AsRbSe3 in Immm | HSE06 (remark: doubtful) | harmonic mean of the directional hole effective masses: 0.868 mₑ
hafnium titanium rhodium antimonide Hf3TiRh4Sb4 in P-43m | EV93 | harmonic mean of the directional hole effective masses: 0.458 mₑ